Computed values

According to r2SCAN meta-GGA, Li dissolved in ZrC (space group Fm-3m) (chemical-potential range limited by precipitation of the pure elements or by vacancies forming spontaneously, without other compounds as competing phases) (remark: this method missed its lab check) has an equilibrium Ea for Zr-vacancy-assisted diffusion from the ground-state site, Zr-rich of 11.36 eV and an equilibrium activation energy Q for diffusion via Zr vacancies in the C-rich limit, measured from its lowest-energy site of 9.07 eV.
At the optB86b-vdW on r2SCAN geometries level, dissolved Ga in ZrB2 (space group P6/mmm) (rich limits set by the pure elements or spontaneous vacancies, ignoring other compounds) (remark: the same calculation in r2SCAN missed its lab check; may not be converged with the cell's size; this route is in doubt) shows an equilibrium Ea for Zr-vacancy-assisted diffusion from the ground-state site, Zr-rich of 13.51 eV and an equilibrium activation energy Q for diffusion via Zr vacancies in the B-rich limit, measured from its lowest-energy site of 6.53 eV.